Computed values

* β-phase Si3N4(0001) with 6.0 NH2 and 6.0 NH per square nanometre and Si2Cl6 adsorbed on it, adsorbed without dissociation, 0.67/nm²: r2SCAN+rVV10 q_ads (Bader, net) -0.06 e, VL shift upon adsorption 1.44 eV
* Hf(cyclo[CCHCHCHCH])Cl3 adsorbed on Si-terminated HfSi(210) (axes b < c < a): rev-vdW-DF2 total net Bader charge summed over the adsorbate atoms -1.61 e, work function change upon adsorption at one adsorbate per 1.07 nm² -0.18 eV, ω_max of the adsorbate (harmonic) 3143 1/cm
* CH2F2/C54-TiSi2(001), clean surface, adsorbed without dissociation, 0.64/nm²: r2SCAN+rVV10 (remark: the thin slab distorts; the surface is metastable, as it has a lower form) q_ads (Bader, net) -0.04 e, ΔΦ -0.16 eV
* cyclo[C(CF3)CHC(CF3)OSiHO] adsorbed on Rh(111): rev-vdW-DF2 total net Bader charge summed over the adsorbate atoms 0.06 e, work function change upon adsorption at one adsorbate per 1.57 nm² 0.15 eV, ω_max of the adsorbate (harmonic) 2987 1/cm